DFT results

At the DFT (r2SCAN) level, a (110) slab of intermetallic AuAg (Pmma, no. 51) (12.2-Å-thick slab) shows a density of states N(E) averaged over approximately E_F ± 0.2 eV of 0.271 states/eV per atom.